* [Fe(C6H5O7)(H2O)3]⁰(aq), octahedral, sextet, ligand bound by 1 alcohol O and 2 carboxyl O, protonated at carboxyl O; ligand, in any protonation state: citrate: B3LYP-D4/C-PCM with no outer waters bond length from Fe to the ligand's alcohol O 1.906 Å, shortest bond length from Fe to the ligand's carboxyl O 1.975 Å, longest bond length from Fe to the ligand's carboxyl O 2.012 Å, shortest bond length from Fe to water 2.114 Å, longest bond length from Fe to water 2.141 Å